First-principles data

[DFT (r2SCAN)] V on Ta's site in amorphous Ir45Ta55, mean over sites (remark: a learned potential made the glass): Bader charge on the V atom = 0.81 e, volume enclosed by the zero-flux surfaces around V = 10.4 Å^3, magnetic moment of V = 0.3 μB, first-neighbour distance of the V atom = 2.57 Å
[DFT (r2SCAN)] Mo in Im-3m, #229, decohesion at a (100) layer of vanadium atoms substituting for molybdenum, V at the cleaved surface after relaxation, V areal density 2.52 nm⁻², i.e. 1 per 4 in-plane primitive cells, uncharged cell, interlayer spacing 1.58 Å at the cut (remark: r2SCAN probably overstates the clean faces' magnetism): Bader charge on V = 0.54 e, shortest vanadium-molybdenum distance = 2.651 Å, V height above the topmost host atom = 0.05 Å, local magnetic moment on V = 1.97 μB
[DFT (r2SCAN)] WC in P-6m2, #187, vanadium interstitial: Bader charge on V = 0.67 e, local magnetic moment on V = 0 μB, trace of the relaxation volume tensor = 14.8 Å^3, shortest vanadium-carbon distance = 2.03 Å, shortest vanadium-tungsten distance = 2.27 Å